Q: What does r2SCAN+U give for Ba4MnRuO8 (Cmmm)?
A: The AFM–PM transition temperature T_N is 21 K, the mean-field critical temperature is 66 K and the asymptotic Curie temperature is -98 K.

Task: estimate the r²SCAN result for AgCrSnS₄ (Imma, No. 74).
Answer: AFM–PM transition temperature T_N 101 K, mean-field critical temperature 154 K, asymptotic Curie temperature 18 K, magnon band width 45 meV, spin-wave velocity v_sw (maximum) 9.3 km s⁻¹ and magnon velocity (minimum) 6.4 km s⁻¹